Computed values

crystal	symmetry	method	result
rhombohedral TiNb3Te3I5	R3m	r²SCAN+rVV10	density 6.34 g/cm³; cohesive energy 4.00 eV/atom
orthorhombic protactinium osmium germanide (PaOsGe)	Pnma	r²SCAN, from the Fermi surface	mean plasma frequency 1.89 eV